With LDA on rescaled PBEsol geometries, we obtain for the step running along the [0001] direction on the (10-10) facet of Co (cobalt metal) (P63/mmc, No. 194) (monolayer-high step on the unreconstructed (3-1-20) vicinal surface, 6.1 Å wide terraces with closely spaced top two planes, edge termination second lowest in PBEsol energy, with 5-fold coordinated Co as its least coordinated atom) (remark: the same calculation in r2SCAN+rVV10 missed its lab check) a step energy per repeat unit along the edge of 1179 meV and a step formation energy β per unit length of 301.0 meV/Å.
With r2SCAN+rVV10 on rescaled PBEsol geometries, we obtain for the open step along [11-2] on the (111) surface of NiSi2 (fluorite structure, unreconstructed, terrace ending in a whole Si-Ni-Si layer, one layer high, from the vicinal (597) surface with terraces 13.3 Å wide, lowest-energy edge termination in PBEsol at midway chemical potentials, whose least coordinated atom is Si with 5 neighbours, stoichiometric) (remark: this method missed its lab check) a step energy per repeat unit along the edge of 1066 meV and a step formation energy β per unit length of 161.9 meV/Å.
Calculations on the [0-11]-oriented step edge, as found on vicinal surfaces inclined toward (100), on the (211) face of W (wolfram) (Im-3m, No. 229) (obtained from the unreconstructed stepped (311) surface with single-layer steps and 7.3 Å terraces) with r2SCAN+rVV10 on rescaled PBEsol geometries (remark: this method missed its lab check; depends on the convention for the terraces' area, here their perpendicular projection) yield a step energy per repeat unit along the edge of 682 meV and a step formation energy β per unit length of 152.3 meV/Å.